| compound | theory | remark | Hirshfeld charge at the Ti center of the product [e] | Hirshfeld charge at the Si center of the product [e] |
|---|---|---|---|---|
| homogeneous gas reaction TiI4 + SiCl2 → Ti(SiCl2I)I3 (bond insertion) | ωB97X-D3(BJ) | a species has a lower, rearranged form | 0.17 | 0.15 |